Simulation summary

compound & theory & shortest bond from adsorbate C to surface Rh [Å] & C-O bond length within the adsorbate [Å] & O-H bond length within the adsorbate [Å] \\
\hline
COH on the (211) surface of rhodium & rev-vdW-DF2 & 1.98 & 1.34 & 0.98 \\